Calculated properties

Within r2SCAN meta-GGA, a Ga atom (bonded to 5 O; 3.46 Å from the defect) at interstitial H (charge +1; as a hydroxyl; nearest metals In at 2.6 Å, In at 2.7 Å, In at 2.7 Å, Ga at 2.8 Å and In at 3.0 Å) in amorphous 3:2:1 indium-gallium-zinc oxide (remark: not checked against measurements; a learned potential made the glass; without the cell's charged background, about 0.2 eV higher per unit of positive charge; with the core hole its sign may differ) is found to have a Ga 1s binding energy shift without final-state effects, relative to the Ga average in the defect-free film of -0.01 eV and a Ga 1s binding energy shift without final-state effects, relative to the same atom in the absence of the defect of 0.07 eV. Within r2SCAN meta-GGA, a Ga atom (bonded to 5 O; 2.32 Å from the defect) at an O vacancy (charge +2; the missing O was bonded to 4 Ga; nearest metals Ga at 2.2 Å, Ga at 2.3 Å, Ga at 3.1 Å, Ga at 3.1 Å and Ga at 3.1 Å) in a-InGaO (In:Ga = 1:5) (remark: not checked against measurements; a learned potential made the glass; includes a lasting rearrangement of the glass; without the cell's charged background, about 0.2 eV higher per unit of positive charge; with the core hole its sign may differ) is found to have a Ga 1s binding energy shift without final-state effects, relative to the Ga average in the defect-free film of 0.22 eV and a Ga 1s binding energy shift without final-state effects, relative to the same atom in the absence of the defect of 0.17 eV. Within r2SCAN meta-GGA, a Ga atom (bonded to 4 O; 3.00 Å from the defect) at an O vacancy holding one H (charge -1; as H on metal; the missing O was bonded to 2 Ga and 2 Zn; nearest metals Ga at 1.8 Å, Zn at 2.1 Å, Zn at 2.1 Å, Ga at 2.4 Å and Ga at 3.3 Å) in amorphous Ga-Zn oxide (Ga:Zn = 2:1) (remark: not checked against measurements; a learned potential made the glass; metals trap two of the electrons; includes a lasting rearrangement of the glass; without the cell's charged background, about 0.2 eV higher per unit of positive charge; with the core hole its sign may differ) is found to have a Ga 1s binding energy shift without final-state effects, relative to the Ga average in the defect-free film of 0.07 eV and a Ga 1s binding energy shift without final-state effects, relative to the same atom in the absence of the defect of -0.18 eV. A Ga atom (bonded to 5 O; 3.31 Å from the defect) at an O vacancy holding one H (charge +1; as H on metal; the missing O was bonded to 3 Ga; nearest metals Ga at 1.7 Å, Ga at 2.3 Å, Ga at 2.5 Å, Ga at 2.9 Å and Ga at 3.3 Å) in a-GaZnO (Ga:Zn = 5:1) was studied in r2SCAN meta-GGA (remark: not checked against measurements; a learned potential made the glass; without the cell's charged background, about 0.2 eV higher per unit of positive charge; with the core hole its sign may differ), where its Ga 1s binding energy shift without final-state effects, relative to the Ga average in the defect-free film equals 0.21 eV and its Ga 1s binding energy shift without final-state effects, relative to the same atom in the absence of the defect equals 0.12 eV. Within r2SCAN meta-GGA, a Ga atom (bonded to 5 O; 3.40 Å from the defect) at an O vacancy holding one H (charge -1; as H on metal; the missing O was bonded to 2 In and 2 Zn; nearest metals Zn at 1.7 Å, In at 1.8 Å, Zn at 2.0 Å, In at 2.4 Å and In at 3.5 Å) in amorphous In-Ga-Zn oxide (In:Ga:Zn = 2:1:3) (remark: not checked against measurements; a learned potential made the glass; it may ionize in a larger cell; metals trap two of the electrons, and in HSE06 such forms are almost never as stable as charge +1; without the cell's charged background, about 0.2 eV higher per unit of positive charge; with the core hole its sign may differ) is found to have a Ga 1s binding energy shift without final-state effects, relative to the Ga average in the defect-free film of 0.18 eV and a Ga 1s binding energy shift without final-state effects, relative to the same atom in the absence of the defect of 0.14 eV. Within r2SCAN meta-GGA, a Ga atom (bonded to 4 O; to 5 O without the defect; 2.06 Å from the defect) at an O vacancy (charge +2; the missing O was bonded to 2 In, 1 Ga and 1 Zn; nearest metals Ga at 2.1 Å, Zn at 2.4 Å, In at 2.4 Å, In at 2.7 Å and Ga at 3.0 Å) in amorphous 2:1:2 indium-gallium-zinc oxide (remark: not checked against measurements; a learned potential made the glass; includes a lasting rearrangement of the glass; without the cell's charged background, about 0.2 eV higher per unit of positive charge; with the core hole its sign may differ) is found to have a Ga 1s binding energy shift without final-state effects, relative to the Ga average in the defect-free film of 0.27 eV and a Ga 1s binding energy shift without final-state effects, relative to the same atom in the absence of the defect of 0.34 eV. A Ga atom (neighbours O at 1.82, 1.83, 1.84 and 1.98 Å; nearest metal Ga at 2.78 Å; 1.79 Å from the defect) at an O vacancy (charge +2; the missing O was bonded to 1 In and 2 Ga; nearest metals Ga at 1.8 Å, In at 2.4 Å, Ga at 2.7 Å, Ga at 3.2 Å and In at 3.6 Å) in amorphous 1:1:2 indium-gallium-zinc oxide was studied in r2SCAN meta-GGA (remark: not checked against measurements; a learned potential made the glass; without the cell's charged background, about 0.2 eV higher per unit of positive charge; with the core hole its sign may differ), where its Ga 1s binding energy shift without final-state effects, relative to the Ga average in the defect-free film equals 0.61 eV and its Ga 1s binding energy shift without final-state effects, relative to the same atom in the absence of the defect equals 0.61 eV. A Ga atom (bonded to 5 O; 3.04 Å from the defect) at an O vacancy holding two H (charge +2; as one H on metal and a hydroxyl; the missing O was bonded to 1 Ga and 2 Zn; nearest metals Ga at 1.7 Å, Zn at 2.1 Å, Zn at 2.1 Å, Zn at 2.9 Å and Zn at 3.8 Å) in amorphous Ga-Zn oxide (Ga:Zn = 1:1) was studied in r2SCAN meta-GGA (remark: not checked against measurements; a learned potential made the glass; without the cell's charged background, about 0.2 eV higher per unit of positive charge; with the core hole its sign may differ), where its Ga 1s binding energy shift without final-state effects, relative to the Ga average in the defect-free film equals 0.11 eV and its Ga 1s binding energy shift without final-state effects, relative to the same atom in the absence of the defect equals 0.20 eV.